Calculations on B2 PtHf (space group Pm-3m) with DFT (PBEsol) (remark: without LO-TO splitting) yield a top zone-centre optical mode of 107 cm⁻¹.

Calculations on trigonal YLaO3 (space group P3m1) with MACE-MPA-0+D3(BJ) (machine-learned potential) yield a ΔE_f of -3.69 eV atom⁻¹.

Calculations on beta-AlLi with DFT (PBE) yield an electronic density of states near the Fermi level (within about 0.2 eV) of 0.171 states/eV per atom and an average electron speed at the Fermi level of 5.609 10⁵ m/s.

Calculations on In2SiO5 (space group Pnma) with rSCAN yield an electron band mass of 0.32 m0.

With DFT (PBEsol), we obtain for a sheet of ZrSnS4 (+0.8% uniaxial strain in its plane, at right angles to a shortest lattice vector) an IP of 6.50 eV.

With DFT (PBEsol), we obtain for MnFe3 (space group Pm-3m) (+1% biaxial strain in the (001) plane) (remark: doubtful) a volume per atom of 10.0 Å3/atom.

With DFT (PBE), we obtain for cubic ZrN an electronic density of states near the Fermi level (within about 0.2 eV) of 0.337 states/eV per atom, an average electron speed at the Fermi level of 10.17 10⁵ m/s, a G_H of 146.5 GPa, a Hill-averaged Young's modulus of 367.6 GPa, a C11 of 525.2 GPa and a C12 of 112.3 GPa. When it is measured, the shear modulus is 160 GPa, the Young's modulus is 500 GPa (cubic), the C11 is 471 GPa (rock salt) and the C12 is 88 GPa (rock salt).

With PBEsol+D3, we obtain for a 2D sheet of ordered In0.5Ga0.5Se an electron band mass of 0.16 m0.

With DFT (PBEsol), we obtain for ScInGa2O6 (space group P-3m1) a ΔE_f of -2.30 eV atom⁻¹.

With PBE0@PBE, we obtain for monoclinic Y2K2S3O (space group Pm) a calculated lowest direct band-gap energy E_dir of 4.155 eV.

With PET-OMat-S (machine-learned potential), we obtain for orthorhombic Pb5C4Ge (space group Imm2) a volume per atom of 21.5 Å3/atom.

With DFT (PBE), we obtain for cubic PdPtSi (space group F-43m) (-3% [001] uniaxial strain) (remark: without LO-TO splitting) a top zone-centre optical mode of 319 cm⁻¹.

With HSE06+D3(BJ)-ATM, we obtain for HfZrO4 (space group I-4m2) a calculated lowest direct band-gap energy E_dir of 5.942 eV.

Calculations on orthorhombic TaPb2LaO6 (space group Pmm2) with DFT (PBEsol) yield an electron band mass of 0.40 m0.

Calculations on orthorhombic ordered SnS0.5Se0.5 (space group Pmn21) (-1% (010) biaxial strain) with DFT-LDA yield a volume per atom of 24.0 Å3/atom.

With PET-OMat-S (machine-learned potential), we obtain for trigonal Sn3N4 (space group P31c) a lowest ω_opt(Γ) (< 0 if imaginary) of 38.41 cm⁻¹.